DFT results

| formula | symmetry | system | theory | result |
|---|---|---|---|---|
| MoNbN2 | Pmma | neutral N_i, calculated in a cell of 32 atoms | DFT-r2SCAN | density of states N(E) averaged over approximately EF ± 0.4 eV 0.374 states/eV per atom |
| BaSiF6 | R-3m | (11-20) surface, 3.6 Å film | HSEsol+SOC | electron affinity (EA) 1.5 eV |
| Al3In4As6Sb | Cm | - | DFT-PBEsol | computed electronic gap between occupied and empty levels 0.058 eV |
| Ga4In2PAs5 | Cm | neutral v_Ga (site 3 of 4), 36-atom supercell, referenced to the pure elements | PET-OMat-S (machine-learned potential) | ΔEf 3.0 eV |
| AgYSe2 | P2_12_12_1 | - | optB88-vdW | computed Eg (direct) 1.345 eV |
| Ca2Ti3O8 | C2/m | (110) surface, 5.2 Å film | DFT-r2SCAN | computed Eg (direct) 3.317 eV |
| vanadium aluminum carbide | - | film with its surfaces parallel to the (11-20) planes, roughly 7 angstroms thick, using the ordered phase's crystallographic axes, outermost aluminum atoms replaced by tin | DFT-PBEsol | nearest-neighbor distance averaged over all atoms 2.126 Å; vertical distance between the top and bottom atoms 6.109 Å; first-neighbor distance from a substitutional site to the film's host atoms 2.719 Å |
| In2Sc3Mg(10-10) surface | P-3m1 | t_film = 4.3 Å | DFT-r2SCAN | density of states N(E) averaged over approximately EF ± 0.2 eV 0.992 states/eV per atom |